Simulation summary

* monoclinic HfO$_2$ [P2$_1$/c], W atom occupying a Hf lattice site, net spin 2 μB at charge 0 and 3 μB at charge -1: HSE06 (remark: the host also self-traps holes; such values missed their lab check) emission FWHM at 0 K for hole capture in charge state -1 0.50 eV
* β-Si$_3$N$_4$ [P6$_3$/m], C atom occupying a N lattice site, on the N site with 3 Si neighbours at a mean 1.74 Å, net spin 1 μB at charge 0 and 0 μB at charge -1, in a metastable form at charge 0: DD-r2SCAN (remark: such values missed their lab check) emission FWHM at 0 K for electron capture in charge state 0 0.65 eV, emission FWHM at 0 K for hole capture in charge state -1 0.65 eV
* 4H-SiC, S atom occupying a Si lattice site, on the quasi-cubic site of Si, net spin 0 μB at charge 0 and 1 μB at charge -1, in a metastable form at charge 0: HISS (remark: such values missed their lab check) emission FWHM at 0 K for hole capture in charge state -1 0.50 eV
* diamond cubic Si [Fd$\bar{3}$m], complex of interstitial Fe and interstitial H, net spin 3 μB at charge +2 and 2 μB at charge +1, in a metastable form at charge +2: HSE06 (remark: such values missed their lab check) emission FWHM at 0 K for electron capture in charge state +2 0.15 eV